Calculations on the band of the Ru-O stretch of O bonded to Mo and Ru (one mode per cell) at the reacting site after the step MoO2Cl2 → MoO2Cl* + Cl* on Ru(0001) surface with a (2×2) overlayer of O in hcp hollows at 0.25 ML coverage (supercell cross-section 1.0 nm²) with DFT-PBEsol (remark: not checked against measurements; the product may have lower forms) yield an IR intensity per cell with the field normal to the surface of 0.8 km/mol.

Calculations on the band of the antisymmetric C-H stretch of CH3 bonded to N (2 modes per cell) at the reacting site after the step SiMe3(NMe2) → SiMe3* + NMe2* on bare Mo(110) (1.1 nm² cell) with rev-vdW-DF2 (remark: not checked against measurements; the product may have lower forms) yield an IR intensity per cell with the field normal to the surface of 2.9 km/mol.

With DFT-PBEsol, we obtain for the band of the rock of CH3 bonded to C (mixed with the C-C stretch of CH3 bonded to C; the 3rd highest in wavenumber of 5 such; 4 modes per cell) at the reacting site after the step O-SiMe3* + [AlMe2(OiPr)]2 → O-Al2Me3(OiPr)2* + SiMe4 (earlier: SiMe3(NMe2) binds at O-H and loses NMe2 as HNMe2) on α-cristobalite SiO2(101) with 4.9 single silanols per nm² (1.6 nm² cell) (remark: not checked against measurements; the product may have lower forms; rough, from few k-points) an infrared band strength per cell, summed over the two in-plane axes of 22 km/mol.

With r2SCAN+rVV10, we obtain for the band of the symmetric C-H stretch of CH3 bonded to N (the higher in wavenumber of 2 such; one mode per cell) at the reacting site after the step Hf(NEtMe)4 → Hf(NEtMe)3* + NEtMe* on clean silicon (100) surface with p(2×2) dimer buckling (supercell cross-section 1.2 nm²) (remark: not checked against measurements; the product may have lower forms) an IR intensity per cell with the field normal to the surface of 0.0 km/mol.

Calculations on the band of the symmetric N-H stretch of weakly hydrogen-bonded NH2 bonded to Hf and Si (one mode per cell) at the reacting site after the step N-H* + Hf(NMe2)4 → N-Hf(NMe2)3* + HNMe2 on NH2/NH-terminated β-Si3N4(0001) (6.0 NH2 nm⁻², 6.0 NH nm⁻²) (supercell cross-section 1.5 nm²) with DFT-PBEsol (remark: not checked against measurements; the product may have lower forms; rough, from few k-points) yield an infrared band strength per cell, summed over the two in-plane axes of 24 km/mol.

With r2SCAN+rVV10, we obtain for the band of the umbrella of CH3 bonded to Ga (one mode per cell) at the reacting site after the step O-GaMe2* + H2O → O-GaMe(OH)* + CH4 (earlier: GaMe3 binds at O-H and loses Me as CH4) on amorphous InGaZnO4 slab bearing 6.9 OH per square nanometer of surface (supercell cross-section 1.2 nm²) (remark: not checked against measurements; one small patch, and a learned potential made the glass; the product may have lower forms) an IR intensity per cell with the field normal to the surface of 3.8 km/mol.

Calculations on the band of the bend of OH bonded to two Al (mixed with the bend of OH bonded to two Al and Mo; the highest in wavenumber of 7 such; one mode per cell) at the reacting site before the step O-H* + (O)2MoF4* → (O)3MoF3* + HF (earlier: MoF6 binds at O-H and loses F as HF, then the grafted group loses F as HF to another O-H) on hydroxylated alpha-Al2O3 (0001) carrying 15.3 × 10¹⁴ bridging OH/cm² (supercell cross-section 1.4 nm²) with DFT-PBEsol (remark: not checked against measurements) yield an IR intensity per cell with the field normal to the surface of 0.8 km/mol.

With DFT-PBEsol, we obtain for the band of the wag of NH2 bonded to Al (mixed with the rock of NH2 bonded to Al; Al-N stretch of NH2 bonded to Al; the highest in wavenumber of 4 such; one mode per cell) on AlN(0001) with three NH2 and one NH3 per four surface Al atoms (one adsorbate on each) (supercell cross-section 1.0 nm²) (remark: not checked against measurements; the slab has an unscreened polarization field; rough, from few k-points) an infrared band strength per cell, summed over the two in-plane axes of 0.0 km/mol.

Calculations on the band of the antisymmetric Si-C stretch of CH3 bonded to Si (mixed with the rock of CH3 bonded to Si; 2 modes per cell) at the reacting site after the step O-H* + SiMe3(NMe2) → O-SiMe3* + HNMe2 on hydroxylated hexagonal La2O3(0001) at a coverage of 10.0 OH per nm² (supercell cross-section 1.2 nm²) with DFT-PBEsol (remark: not checked against measurements; one of several forms of this termination; the product may have lower forms; rough, from few k-points) yield an infrared band strength per cell, summed over the two in-plane axes of 4.4 km/mol.